First-principles data

Q: What does GGA-PBE give for TaSbO5 [I4mm] (at 10 GPa)?
A: The average volume per atom is 17.4 Å³/atom.